Simulation summary

| Formula | Symmetry | System | Functional | Remark | Result |
|---|---|---|---|---|---|
| rutile (titanium dioxide) | - | substitutional osmium impurity at the titanium site, charge +1, spin 3/2, about D2h symmetry, nucleus: Os with 6 O at 1.94 to 1.96 Å, part of the defect and with the most spin | DD-PBE0 on HSE06 geometries | transition-metal guests' couplings missed their lab check; much of the isotropic part may be the PAW potential's error; the PAW potential made test molecules' isotropic parts too large; the orbital term is left out, and may be large; the isotropic part lacks core polarization | A_iso(¹⁸⁹Os) -291 MHz |
| cubic Y2O3 | Ia-3 | Ge on Y's site next to Hf on Y's site, charge -1, spin 1/2, on the Y site with 6 O at a mean 2.28 Å and the Y site with 6 O at a mean 2.28 Å, about C1 symmetry | HSE06 | - | combined contribution of all germanium atoms to the net spin magnetisation 0.54 electrons; combined contribution of all hafnium atoms to the net spin magnetisation 0.00 electrons; combined contribution of all oxygen atoms to the net spin magnetisation 0.29 electrons; combined contribution of all yttrium atoms to the net spin magnetisation 0.17 electrons |
| bare monoclinic ZrO2(-111) | - | ordered monolayer of the phosphonic acid C12H24F3O3P (R-PO(OH)2 → RPO3H* + H*, R = 12,12,12-trifluorododecyl, H* on a surface anion) | r2SCAN+rVV10 on rev-vdW-DF2 geometries | not checked against measurements; a small difference, which magnifies errors; at one density or more, a proton has passed between the heads, so the equation gives their average form; at one density or more, protons moved, so the layer isn't quite the equation's product | ΔE per added molecule (2.25 → 4.51 molecules/nm², ΔE < 0 favorable) -2.7 eV |
| Ga-Zn-O in the amorphous phase (Ga:Zn at. ratio 5:1) | - | O atom (bonded to 2 Ga and 1 Zn; 2.74 Å from the defect) at an O vacancy (charge +2; the missing O was bonded to 2 Ga and 1 Zn; nearest metals Ga at 1.6 Å, Ga at 2.4 Å, Zn at 2.8 Å, Ga at 3.4 Å and Ga at 3.6 Å) | HSE06 on r2SCAN geometries | such values missed their lab check; a learned potential made the glass | C_Q(¹⁷O) 5.83 MHz |
| AlN (aluminum nitride) | - | boron–yttrium defect pair (B_Al–Y_Al), charge 0, atom: N with 1 B at 1.47 Å, 2 Al at 1.89 Å and 1 Y at 2.21 Å, 1.5 Å from the defect | r²SCAN | - | ground-state Bader charge of N -2.27 e; N Bader charge variation ΔQ with respect to the perfect lattice 0.13 e |
| Si (silicon) | - | platinum–zinc defect pair (Pt_Si–Zn_Si), charge -1, spin 1/2, about Cs symmetry, nucleus: Pt with 3 Si at 2.32 to 2.34 Å and 1 Zn at 2.54 Å, part of the defect and with the most spin | HSE06 | transition-metal guests' couplings missed their lab check; sensitive to the k-mesh; much of the isotropic part may be the PAW potential's error; rough, as it's sensitive to the k-mesh; the orbital term is left out, and may be large | smallest-magnitude principal value of the ¹⁹⁵Pt hyperfine tensor 185 MHz; middle-magnitude principal ¹⁹⁵Pt HFCC -594 MHz; largest-magnitude principal value of the ¹⁹⁵Pt hyperfine tensor -597 MHz; core-polarization contribution to the isotropic ¹⁹⁵Pt hyperfine coupling -170 MHz |
| GaN(10-10):NH2,H (one NH2 per top Ga, one H per top N) + 8.1 HF nm⁻² | - | A = 0.99 nm² per surface cell | r2SCAN+rVV10 | from a provisional projection | initial mean ICOHP of intact Ga–N backbonds, surface Ga later bonded to 2 added F -5.46 eV; post-modification mean ICOHP of surviving back bonds to N at surface Ga bonded to 2 added F -5.35 eV |
| In-Ga-O in the amorphous phase (In:Ga at. ratio 3:1) | - | In atom (neighbours O at 2.04, 2.07, 2.09, 2.26 and 2.29 Å; nearest metal Ga at 3.09 Å; 2.31 Å from the defect) at an O vacancy (charge +2; the missing O was bonded to 2 In and 2 Ga; nearest metals Ga at 2.3 Å, In at 2.3 Å, Ga at 2.4 Å, In at 2.6 Å and Ga at 3.4 Å) | LAK ΔSCF on r2SCAN geometries | not checked against measurements; a learned potential made the glass; includes a lasting rearrangement of the glass; without the cell's charged background, about 0.2 eV higher per unit of positive charge | In 3d core-level shift (CLS) from the mean In binding energy in the pristine film 0.43 eV |
| amorphous In-Ga-Zn oxide (In:Ga:Zn = 10:1:1) | - | In atom (bonded to 5 O; 2.76 Å from the defect) at interstitial H (charge -1; as H on metal; nearest metals In at 1.8 Å, Zn at 2.2 Å, In at 2.8 Å, In at 3.2 Å and In at 3.2 Å) | r²SCAN | such values missed their lab check, which had only other elements; a learned potential made the glass; usually not the lowest form at this charge; includes a lasting rearrangement of the glass; the sign means little, as η is near 1 | ¹¹⁵In C_Q 279 MHz; asymmetry parameter η of the electric field gradient tensor 0.96 |
| hydroxylated α-Al2O3(0001), with 15.3 bridging OH per nm² | - | reaction O-H* + GeMe4 → O-GeMe3* + CH4 (first ligand exchange), lateral cell size 1.37 nm² | HSE06-D3(BJ)//r2SCAN+rVV10 | r2SCAN+rVV10 missed its lab check on barriers | Ea (from the adsorbed state) 2.56 eV; TS energy relative to isolated reactants 2.02 eV; back-reaction barrier from the surface-bound products 1.58 eV; overall activation energy (maximum energy increase from any state to any later state, including desorption) 2.56 eV |
| clean C54-TiSi2(001) | - | surface Ti atom (bonded to 8 Si, and to N and Zr of the adsorbate; 0.2 Å above the adsorbate-free surface's top heavy atom) beside reacted ZrCp(NMe2)3 (split into C9H17N2Zr (on Si and Ti) and C2H6N (on Ti)), 0.64 nm⁻² coverage | r2SCAN ΔSCF on r2SCAN+rVV10 geometries | its lab check passed, but had no case like this; the thin slab distorts; the surface is metastable, as it has a lower form; other products may be lower | ΔBE(Ti 2p3/2) vs. the substrate peak 0.93 eV; Ti 2p3/2 initial-state shift vs. the substrate line 1.22 eV; Ti 2p3/2 final-state shift vs. the substrate line -0.29 eV |
| Ga-Zn-O in the amorphous phase (Ga:Zn at. ratio 1:1) | - | Ga atom (bonded to 5 O at 1.89 to 2.07 Å), defect-free, melt-quenched sample 8 | LAK on r2SCAN geometries | such values missed their lab check; a learned potential made the glass | ⁷¹Ga quadrupolar coupling constant C_Q 7.2 MHz |
| bare W(110) | - | surface W atom (bonded to H and 10 W, and to C of the adsorbate; level with the adsorbate-free surface's top heavy atom; one of 2 alike) beside the adsorbed product of the step InMe3 → InMe2* + Me*, coverage 0.88 per nm² | r2SCAN+rVV10 | the product may have lower forms | d(W–H) 2.20 Å; length of the shortest tungsten–tungsten bond 2.69 Å; longest W–W bond 3.16 Å; W–C bond length to the adsorbate 2.40 Å |
| gaseous MnBr(CO)2 | - | name: bromodicarbonylmanganese | G0W0@ωB97X-D3(BJ)//ωB97X-D3(BJ) | not checked against measurements | EB of occupied level 13 (numbered from the HOMO, degenerate levels grouped) 15.8 eV; EB of occupied level 14 (numbered from the HOMO, degenerate levels grouped) 16.4 eV; EB of occupied level 15 (numbered from the HOMO, degenerate levels grouped) 16.6 eV; EB of occupied level 16 (numbered from the HOMO, degenerate levels grouped) 16.9 eV; EB of occupied level 17 (numbered from the HOMO, degenerate levels grouped) 19.9 eV; EB of occupied level 18 (numbered from the HOMO, degenerate levels grouped) 22.5 eV |
| SiC (silicon carbide) | P6_3mc, hexagonal | interstitial Na at the Si core of the vacancy-type Frank partial dislocation, 4H polytype, b = 1/4[0001], ξ along ⟨11-20⟩, faulted (0001) plane, lowest-energy core among those searched, 12.3 Å line length per defect | HSE06 on r2SCAN geometries | not checked against measurements | stable q (core site, EF − EV = Eg/2) 1 e; most stable charge state in the bulk with the Fermi level at mid-gap 1 e; ε(+3/+2) − E_VBM,bulk at the core 0.81 eV; ε(+2/+1) − E_VBM,bulk at the core 1.00 eV; ε(+1/0) − E_VBM,bulk at the core 1.79 eV |
| aqueous cleavage of the Hf-O bond in Hf(OH)3-OTi(OH)3 (cluster model of doped or mixed HfO2) by H2O2 with its O-O bond intact | - | plus 3 explicit H2O, etchant conc. 1 M, route beginning with attachment of the incoming group to the metal | ωB97M-V/SMD//B3LYP-D4 | this method missed its lab check; the metal has fewer neighbors than in many solids, so may react far more easily than its film; the metal may hold too few waters; ωB97M-V's barriers on metals are below measured ones; forms with a further bridge, which can be much lower, were left out | effective activation Gibbs energy at 25 °C (maximum rise above the lowest preceding minimum, reactants included) 57.7 kJ mol⁻¹; log10(k_Eyring/s⁻¹) per bond at 25 °C with 1 mol/L etchant 2.7 |
| amorphous-phase Al3O3N | - | one Kr atom | transition-state theory on rev-vdW-DF2 on r2SCAN+rVV10 geometries | not checked against measurements; a learned potential made the glass; uncertain by an order of magnitude or more; a real film may be far more permeable; in some cells a lower path may be missing, or what the saddle joins is unconfirmed, or the top is approximate, as no saddle converged, or the gas only turns or shifts at the saddle, or one of the path's saddles is unconfirmed, so the barrier may be too low | log10 permeability in mol/(m s Pa) at 25 °C (dilute-gas limit, median of 5 cells) -130.2; log10 permeability in mol/(m s Pa) at 200 °C (dilute-gas limit, median of 5 cells) -87.4; log10 permeability in mol/(m s Pa) at 400 °C (dilute-gas limit, median of 5 cells) -65.7 |
| bare Pd(111) | - | C atom (bonded to 3 H and Si; one of 3 alike) of intact adsorbed SiMe3(NMe2), coverage 0.95 per nm² | r2SCAN ΔSCF on r2SCAN+rVV10 geometries | not checked against measurements | core-level C 1s binding-energy shift (relative to C bonded to 3 H and Si in gaseous SiMe3(NMe2), after adding the adsorbate-free surface's work function) -0.71 eV; initial-state term of the carbon 1s core-level shift (CLS) after adding the adsorbate-free surface's work function, taking carbon bonded to 3 H and Si in an isolated (CH₃)₃SiN(CH₃)₂ molecule as zero 1.56 eV; C 1s XPS shift, final-state part (ref. C bonded to 3 H and 1 Si in SiMe3(NMe2) gas, Φ of adsorbate-free surface added) -2.27 eV |
| In-Ga-O in the amorphous phase (In:Ga at. ratio 1:1) | - | O atom (bonded to 2 In and 2 Ga; to 1 In and 2 Ga without the defect; 3.36 Å from the defect) at an O vacancy (charge +2; the missing O was bonded to 2 In and 1 Ga; nearest metals In at 2.1 Å, In at 2.7 Å, Ga at 3.0 Å, Ga at 3.0 Å and Ga at 3.2 Å) | HSE06 on r2SCAN geometries | such values missed their lab check; a learned potential made the glass; includes a lasting rearrangement of the glass; the sign means little, as η is near 1 | C_Q(¹⁷O) 2.82 MHz |
| the aqueous cleavage of the Si-Si bond of SiH2F-SiH3 (a cluster model of silicon) by water (helped by NH3) | - | 3 further explicit waters, etchant at 1 mol/L, associative path | ωB97M-V/SMD//B3LYP-D4 | this method missed its lab check | relative electronic energy of the pre-reactive complex (separated reactants set to zero) -32.5 kJ mol⁻¹; TS1 electronic energy relative to infinitely separated reactants (Si-O bond forming, 2 H transfers) -13.6 kJ mol⁻¹; ΔEel (separated reactants → INT1 adduct) -52.4 kJ mol⁻¹; relative electronic energy of TS2 (Si–Si scission, separated reactants = 0) -19.9 kJ mol⁻¹; electronic energy change from the isolated reactants to the second intermediate (bond cleaved, center bearing a new group) -26.8 kJ mol⁻¹; electronic energy of TS3 (H transfer) relative to the separated reactants -22.8 kJ mol⁻¹ |
| OH-terminated amorphous SiO2 (4.1 OH/nm²) | - | reaction O-H* + O-Si(nPr)(OMe)2* → (O)2Si(nPr)(OMe)* + MeOH (later ligand exchange; following O-H* + Si(nPr)(OMe)3 → O-Si(nPr)(OMe)2* + MeOH; the grafted Si is bonded to one O of the surface), lateral cell area of 1.45 nm² | transition-state theory on ωB97M-V//r2SCAN+rVV10 | r2SCAN+rVV10 missed its lab check on barriers; one patch of a glass that a learned potential made | log10 of the rate constant in s⁻¹ at 100 °C -6.0; log10 of the rate constant in s⁻¹ at 200 °C -2.4; log10 of the rate constant in s⁻¹ at 300 °C 0.0; log10 of the rate constant in s⁻¹ at 400 °C 1.6 |
| Sr/Sn co-doped zinc-blende GaN (16.7% Sr and 16.7% Sn, as fractions of cation sites) | - | fully relaxed, single Ga32Sr8Sn8N48 SQS | PBEsol | not checked against measurements | energy relative to the wurtzite phase 28.1 meV per formula unit |
| Cu (copper) | Fm-3m, cubic | substrate-free layer, 1.14 nm thick, parallel to the (110) plane, slab of 9 atomic layers, ordered Cl adlayer (5.5 atoms/nm²) on the top surface, 300 K, transport along [001] | RPBE on rescaled r2SCAN geometries | not checked against measurements | ballistic conductance divided by width (Gb/W) 11.6 G₀/nm; area-specific ballistic conductance G_bal/A 0.767 ×10¹⁵ S/m²; (G_bal/A)/(G_bal/A)_bulk 0.729; σ/σ_bulk (same constant τ) 0.547; ballistic conductance normalized to the clean-film value in the same crystallographic direction 0.858 |
| RuAl (ruthenium aluminide) | Pm-3m, cubic | substitutional bismuth impurity at the ruthenium site, Δμi ≤ 0 and vacancy E_f ≥ 0 as the only bounds on the rich limits, no limits from other compounds | r²SCAN | not checked against measurements; may not be converged with the cell's size | Bi impurity formation energy in the Ru-rich limit, referenced to bulk Bi 2.66 eV; Bi impurity formation energy in the Al-rich limit, referenced to bulk Bi 1.24 eV |
| gas-phase ion-pair formation e⁻ + Mg(EtCp)(NH2) → Mg(NH2)⁺ + EtCp⁻ + e⁻ | - | - | PBE0-D3(BJ)//ωB97X-D3(BJ) | not checked against measurements | 0 K thermochemical threshold energy 8.95 eV |
| hexagonal lanthanum oxide | - | aluminum–germanium defect pair (Al_La–Ge_La), charge state -3 | r²SCAN | - | Bader charge of one La atom 4.4 Å from the defect center 2.08 e; Bader charge of one La atom 4.7 Å from the defect center 2.04 e; Bader charge of one La atom 4.8 Å from the defect center 2.08 e; Bader charge of one La atom 4.9 Å from the defect center 2.09 e; Bader charge of one La atom 5.0 Å from the defect center 2.05 e; O Bader charge (mean of 2 atoms, 5.0 Å from defect centre) -1.42 e |
| pristine TiN (100) facet | - | O atom (bonded to Mo, and to Ti of the surface) of intact adsorbed MoOCl4, 0.86 nm⁻² coverage | r2SCAN on r2SCAN+rVV10 geometries | partly dissociated, with a bond stretched by over 18%; may be in another magnetic state | ground-state Bader charge of O -1.00 e |
| interstitial O near the SiO2/Si(111) interface | - | depth 0.5 Å in Si (interface 2), bonded to 2 Si in charge state 0 and to 2 Si in charge state -2 | TASK | one site in one model; one charge is only metastable; its depth differs with its charge; the same calculation in HSE06 missed its lab check | Et − Ev (0/-2), Si 2.47 eV |
| GeH4 adsorbed on bare InP(110) | - | coverage 0.68 per nm², intact | r2SCAN+rVV10 | this method missed its lab check | ΔE_ads (negative means binding) -0.37 eV |
| β-Si3N4(0001) with 6.0 NH2 and 6.0 NH per nm² | - | band of the Si-N stretch of NH2 bonded to Si (3 modes per cell) at the reacting site after the step N-H* + HfBr4 → N-HfBr3* + HBr, 1.5 nm² cell | rev-vdW-DF2 | the product may have lower forms | average bond length for the stretching mode 1.739 Å |
| Os2Al3 | I4/mmm, tetragonal | substrate-free layer, 0.22 nm thick, parallel to the (110) plane, 1-atom-thick layer | r²SCAN | magnetic here, unlike the bulk, perhaps spuriously | density of states at the Fermi level 0.542 states/(eV atom) |
| IrSi (iridium monosilicide) | Pnma, orthorhombic | substitutional nickel impurity at the iridium site, Δμi ≤ 0 and vacancy E_f ≥ 0 as the only bounds on the rich limits, no limits from other compounds | PBEsol on r2SCAN geometries | not checked against measurements | Ni impurity formation energy in the Ir-rich limit, referenced to bulk Ni 0.03 eV; Ni impurity formation energy in the Si-rich limit, referenced to bulk Ni -1.42 eV |